Crystal; System; Theory; Remark; Result
gaseous SH(OEt); name: ethoxohydridosulfur; ωB97X-D3(BJ); -; ZPE 2.178 eV
4H-CSi; complex of interstitial H and a vacancy on the Si sublattice, 4H polytype, charge 0, spin 3/2, on the hexagonal site of Si, about C3v symmetry, nucleus: C with 4 Si at 1.88 to 1.89 Å, 2.91 Å from the atom with the most spin, mean of 3 alike; r2SCAN on HSE06 geometries; "a state with opposed spins is lower; not HSE06's ground state; in a test radical the isotropic part was over 25% off the all-electron value"; "¹³C Fermi contact term a 6.56 MHz; dipolar ¹³C hyperfine coupling constant T (A∥ = a_iso + 2T) 1.73 MHz"
a-In–Ga–Zn–O with cation ratio In:Ga:Zn = 1:2:1; "O atom (neighbours Ga at 1.94 Å (which has 5 O), Ga at 1.97 Å (4 O), Zn at 2.09 Å (3 O), In at 2.20 Å (5 O); 2.48 Å from the defect) at an O vacancy (charge +1; the missing O was bonded to 1 Ga and 3 Zn; nearest metals Zn at 1.8 Å, Zn at 1.8 Å, Zn at 2.1 Å, Ga at 2.7 Å and In at 3.5 Å)"; HSE06 on r2SCAN geometries; "not checked against measurements; a learned potential made the glass; it may ionize in a larger cell; this form is never the stable one in HSE06"; "Fermi contact coupling A_iso of ¹⁷O -44.5 MHz; ¹⁷O hyperfine tensor eigenvalue closest to zero -39.2 MHz; ¹⁷O HFC tensor principal value of intermediate magnitude -39.3 MHz; largest-magnitude principal value of the ¹⁷O hyperfine tensor -55.0 MHz"
the gas-phase dissociative electron attachment e⁻ + Ir(SiH3)(CO)2 → Ir(CO)2⁻ + SiH3; -; r2SCAN-D4//ωB97X-D3(BJ); not checked against measurements; thermochemical threshold at 0 K 0.61 eV